| Crystal | Symmetry | System | Method | Computed lowest direct bandgap [eV] |
|---|---|---|---|---|
| ordered Sc0.5Al0.5N | No. 166 | biaxially strained by +2% in the (11-20) plane | hybrid DFT (HSE06) | 3.795 |